{"compound": "reaction Ru(tmm)(CO)2* → Ru(tmm)(CO)* + CO* on Ru(10-11)", "system": "tmm: trimethylenemethane", "method": "rev-vdW-DF2", "transition-state Ru–C bond length for the bond being broken [angstrom]": 2.41, "absolute value of the transition-state imaginary frequency, frozen slab [cm⁻¹]": 127, "Q_ads^TS (Bader, net) [e]": -0.95, "ZPE correction to the forward barrier [eV]": -0.02}